First-principles data

With PBEsol on HSE06 geometries, we obtain for Mg on Ga's site next to interstitial H in zinc-blende GaAs [F-43m] (charge -1, spin 1/2, about Cs symmetry, nucleus: As with 3 Ga at 2.41 to 2.42 Å, 1 H at 2.55 Å and 1 Mg at 2.55 Å, 2.55 Å from the atom with the most spin) (remark: this charge is never the stable one; not fully relaxed; the isotropic part lacks core polarization; in a test radical the isotropic part was over 25% off the all-electron value) a ⁷⁵As isotropic hyperfine coupling constant a$_{iso}$ of 143 MHz and a ⁷⁵As dipolar hyperfine coupling A$_{dip}$ (A∥ = A$_{iso}$ + 2A_dip) of -2.05 MHz.